Calculations on a (010)-oriented surface of CuNi₃Sn₂Sb (Cm) (thickness t = 6.0 Å) with DFT (PBEsol) yield a work function φ of 4.58 eV.
With DFT (PBEsol), we obtain for a (111)-oriented surface of delta-TiH₂ (Fm3̄m) (thickness t = 10.1 Å) a work function φ of 4.28 eV.
Calculations on a two-dimensional structure of PtPdTe₃S (P3m1) (2 layers thick) with r2SCAN+D3(BJ) (remark: doubtful) yield a work function φ of 4.54 eV.
With hybrid DFT (HSE06), we obtain for a (100)-oriented surface of Mg₂YAu₂ (I4/mmm) (thickness t = 4.0 Å) a work function φ of 3.69 eV.
With DFT (r2SCAN), we obtain for the (101) surface of B11 TiAg (P4/nmm) (8.1 Å film) a work function φ of 4.13 eV.
Calculations on the (110) surface of HfTiTaPd (P4mm) (6.8 Å film) with hybrid DFT (HSE06) yield a work function φ of 4.17 eV.
Calculations on a (110)-oriented surface of La₂AsSe (P4/mmm) (thickness t = 9.1 Å) with hybrid DFT (HSE06) (remark: doubtful) yield a work function φ of 2.71 eV.
Calculations on a (001)-oriented surface of Pt₂Cu (Cmcm) (thickness t = 9.7 Å) with rev-vdW-DF2 yield a work function φ of 5.62 eV.
With BLYP, we obtain for a (010)-oriented surface of PdNi₂Ge₂ (Pm) (thickness t = 12.9 Å) a work function φ of 4.23 eV.
Calculations on a (010)-oriented surface of Sc₂SbBi (Pbcm) (thickness t = 7.2 Å) with DFT (r2SCAN) yield a work function φ of 4.64 eV.
Calculations on a (100) surface slab of HfNbAg (≈8 Å thick, Ag → Li substitution at the outermost Ag sites) with hybrid DFT (HSE06) yield a work function φ of 3.28 eV.
With WC, we obtain for a (110)-oriented surface of TiWB₂ (Amm2) (thickness t = 5.5 Å) a work function φ of 4.31 eV.
With optB88-vdW, we obtain for a (001)-oriented surface of CaNi₄Sb₂ (P4₂/mnm) (thickness t = 9.8 Å) a work function φ of 3.95 eV.
Calculations on a (001)-oriented surface of MnFe₄ (Fmmm) (thickness t = 9.9 Å) with rMS-RPBEl yield a work function φ of 4.62 eV.
With r2SCAN+D3(BJ), we obtain for a (100)-oriented surface of ZnVO₃ (Pnma) (thickness t = 10.2 Å) a work function φ of 4.71 eV.
With hybrid DFT (HSE06), we obtain for a (0001) surface slab of Rh₂Pd₃ (around 11 Å thick, {111} surface in the parent cubic setting) a work function φ of 5.08 eV.